Calculated properties

formula, system, functional, remark, result
an interstitial O2 molecule in amorphous In-Ga-Zn oxide (In:Ga:Zn = 1:4:1), "at a site beside a void where it rests at charge 0 as a triplet O2 molecule, with O bonded to no metal, and O bonded to no metal", hybrid DFT (HSE06), "a learned potential made the glass; not checked against measurements, and a related check on crystals missed; one site in one model", transition level below conduction band (0/-2) 0.70 eV; transition level below conduction band (0/-1) 0.93 eV; transition level below conduction band (-1/-2) 0.47 eV
an O vacancy with added S near the interface of amorphous Al2O3 on amorphous InGaZnO4, 0.4 Å into the amorphous Al2O3 from interface 2, hybrid DFT (HSE06), one site in one model; a metastable level; a nearby site is lower; a lower state of another sort isn't counted; includes a wider rearrangement of the stack; this method missed its lab check, transition level above valence band of amorphous InGaZnO4 (+1/0) 1.27 eV
the reaction CHCCCH* → CHCCC* + H* on Mo(110), -, harmonic transition-state theory on r2SCAN+rVV10//rev-vdW-DF2, the same calculation in rev-vdW-DF2 missed its lab check on barriers, "log10 of the forward rate constant in s⁻¹ (200 °C) 4.9; log10 of the forward rate constant in s⁻¹ (300 °C) 6.4; log10 of the forward rate constant in s⁻¹ (400 °C) 7.4; log10 of the backward rate constant in s⁻¹ (300 °C, per site at unit coverages) 3.4; log10 of the reaction probability per collision from the gas (300 °C) 0.0"
clean Ru(0001) surface, "full inhibitor layer of pentanenitrile (bound by BuCN → C5H8N* + ½ H2), A = 1.57 nm², θ = 2.5 molecules nm⁻²", optB88-vdW//r2SCAN+rVV10, r2SCAN+rVV10 missed its lab check on layers' densities and losses, mean reaction energy per molecule -1.10 eV; reaction energy of putting back the most weakly held molecule -0.77 eV
gaseous HfCl3(OSiH3)⁻, "doublet, anion of: trichloro(siloxo)hafnium", ωB97X-D3(BJ), -, Hirshfeld charge on the Hf atom 0.42 e; least positive Hirshfeld charge on one Cl atom -0.36 e; most positive Hirshfeld charge on one Cl atom -0.33 e; Hirshfeld charge on the siloxo ligand -0.39 e; Hirshfeld spin population on the Hf atom 0.85; Hirshfeld spin population on each Cl atom 0.04
"a-InGaZnO4 (low density, 5.24 g/cc)", "O atom (bonded to 1 In and 2 Ga; 3.16 Å from the defect) at an O vacancy (charge 0; the missing O was bonded to 2 In and 2 Zn; nearest metals In at 1.7 Å, Zn at 1.9 Å, In at 2.1 Å, Zn at 2.1 Å and Ga at 3.4 Å)", DFT (r2SCAN), such values missed their lab check; a learned potential made the glass, quadrupole coupling C_Q of ¹⁷O 4.90 MHz; field-gradient asymmetry η 0.40
breaking of the Si–N bond of Si(OH)2-NH by a water molecule with the aid of H3PO4 in aqueous medium (silicon nitride modeled as the ring cluster Si(OH)2NH(SiH2NH)2), "extra explicit waters: 3, etchant: 1 M, mechanism: associative", B3LYP-D4/C-PCM, this method missed its lab check; ωB97M-V's Si-N barriers are far below those from measured etch rates, Gibbs energy rise at 25 °C (between the two points that set ωB97M-V's barrier) 37.1 kJ/mol
Sr2HfO4 member of the Ruddlesden-Popper homologous series, "(001) film, +2% epitaxial strain, P42/ncm phase, ideal RP cell axes, a ≤ b", DFT (PBEsol), the same calculation in PBEsol on the r2SCAN+rVV10 structure missed its lab check, optical permittivity along a 4.08; optical permittivity along b 4.08; optical permittivity along c 4.03